First-principles data

| Formula | Case | Method | Remark | Result |
|---|---|---|---|---|
| a-InGaZnO4 at a low density of 5.53 g/cm³ | O atom (of a hydroxyl; neighbours Zn at 2.09 Å (which has 4 O), In at 2.11 Å (5 O), In at 2.27 Å (5 O); H at 0.970 Å; 0.97 Å from the defect) at an O vacancy holding two H (charge +2; as one H on metal and a hydroxyl; the missing O was bonded to 1 In, 1 Ga and 1 Zn; nearest metals Zn at 1.9 Å, In at 2.1 Å, Ga at 2.7 Å, Zn at 3.4 Å and Zn at 3.4 Å) | r2SCAN | such values missed their lab check; a learned potential made the glass | quadrupole coupling C_Q of ¹⁷O -6.71 MHz; field-gradient asymmetry η 0.53 |
| cleavage of iodine from surface-bound SiH2I2, with SiH2I and I both staying adsorbed, on TaSi2(10-12) terminated by silicon | - | rev-vdW-DF2 | it probably has a faster way to split | I-Si distance in the transition state (breaking bond) 2.95 Å; magnitude of the transition state's imaginary frequency (rigid slab) 87 cm-1; net Bader charge on the adsorbate in the transition state -0.74 e; zero-point correction to the forward barrier -0.05 eV |
| amorphous phase of In-Ga-Zn-O with 10:1:1 cation stoichiometry | In atom (bonded to 5 O; 3.82 Å from the defect) at an O vacancy (charge +2; the missing O was bonded to 3 In; nearest metals In at 1.9 Å, In at 2.2 Å, In at 2.6 Å, In at 3.5 Å and In at 3.7 Å) | r2SCAN | such values missed their lab check, which had only other elements; a learned potential made the glass; the structure isn't a minimum in HSE06; includes a lasting rearrangement of the glass | quadrupole coupling C_Q of ¹¹⁵In -218 MHz; field-gradient asymmetry η 0.72 |
| CH3O adspecies on the Al termination of RuAl(100) | - | optB88-vdW//rev-vdW-DF2 | the same calculation in rev-vdW-DF2 missed its lab check | formation energy (against CH4(g), H2O(g) and H2(g)) -0.49 eV |
| wurtzite-type AlN with B substituting 8.33% of the cations in c-axis-oriented columns | Al44B4N48 supercell, cell shape and volume relaxed to zero stress | HSE06 | - | longitudinal sound speed along c at open circuit 11.25 km/s |
| H3O⁺-assisted hydrolysis of the Ge–N bond of Ge(OH)3-NHGe(OH)3 (a model cluster for the oxidized germanium nitride surface) in water | 3 additional explicit water molecules, 1 M etchant, associative mechanism | LC-ωPBE-D3(BJ)/SMD//B3LYP-D4 | this method missed its lab check | Gibbs energy of the reactant complex relative to the separated reactants (25 °C) 22.0 kJ/mol; Gibbs energy of the first transition state relative to the separated reactants (Ge-O forms, 25 °C) 34.7 kJ/mol; Gibbs energy of the intermediate relative to the separated reactants (adduct, 25 °C) 20.8 kJ/mol; Gibbs energy of the second transition state relative to the separated reactants (Ge-N breaks and H transfer, 25 °C) 45.4 kJ/mol; Gibbs energy of the product complex relative to the separated reactants (25 °C) -17.2 kJ/mol |
| OH-terminated amorphous SiO2 (4.1 OH nm⁻²) | reaction O-H* + MoCp2H2 → O-MoH(C5H5)2* + H2 (MoCp2H2 = bis(cyclopentadienyl)dihydridomolybdenum), cell footprint 1.45 nm² | optB88-vdW//r2SCAN+rVV10 | r2SCAN+rVV10 missed its lab check on barriers; a higher saddle may lie on the way; one patch of a glass that a learned potential made; the adsorbed and transition states count from slightly different forms of the surface; the reference surface relaxed to a lower form; the slab has a lower form; the surface rearranged as it relaxed | activation barrier (from the adsorbed state) 1.24 eV |
| aqueous cleavage of the Si-O bond of Si(OSiH3)3-OH (a cluster model of SiO2) by OH⁻ | 3 additional explicit water molecules, 1 M etchant, associative mechanism | ωB97M-V/SMD//B3LYP-D4 | this method missed its lab check; the change with temperature is unreliable | Gibbs energy barrier at 80 °C (largest rise from the reactants or any minimum reached first) 74.0 kJ/mol; log10 of the Eyring rate per bond in s⁻¹ (80 °C, 1 mol/L of etchant) 1.9 |